DFT results

According to r2SCAN+rVV10, Cs2Hg2Te4U in No. 10 has a net spin moment of 0.22 μB per atom.
At the r2SCAN meta-GGA level, EuIr2O12Sr7 in No. 155 shows a net spin moment of 0.32 μB per atom.
According to r2SCAN meta-GGA, Al3Co2NiZr3 in No. 189 has a net spin moment of 0.00 μB per atom.
At the r2SCAN meta-GGA level, Cr8V in No. 139 shows a net spin moment of 0.00 μB per atom.